First-principles data

calcium-doped tetragonal Hf0.75Zr0.25O2 (space group P42/nmc) with Ca on 6.25% of its cation sites and compensating vacancies on 3.12% of its O sites, zero pressure, one Hf23Zr7Ca2O62 SQS
functional: r²SCAN+rVV10
remark: the tetragonal cell is distorted, and is tetragonal only on average
mean atomic charge of Ca from Bader analysis: 1.60 e
mean atomic charge of Hf from Bader analysis: 2.73 e
mean atomic charge of Zr from Bader analysis: 2.69 e
mean atomic charge of O from Bader analysis: -1.37 e

polar orthorhombic (Pca21) Hf0.5Zr0.5O2 with Ca on 3.12% of the cation sites and W on 3.12% of the cation sites, stress-free, one quasi-random Hf15Zr15CaWO64 cell
functional: r²SCAN+rVV10
mean atomic charge of Ca from Bader analysis: 1.58 e
mean atomic charge of Hf from Bader analysis: 2.73 e
mean atomic charge of Zr from Bader analysis: 2.69 e
mean atomic charge of W from Bader analysis: 3.14 e
mean atomic charge of O from Bader analysis: -1.34 e